{"compound": "tetragonal YV2Ru3", "space_group": "P4/mmm", "system": "at p = 6 GPa", "method": "GGA-PBEsol", "calculated band gap [eV]": 0.00}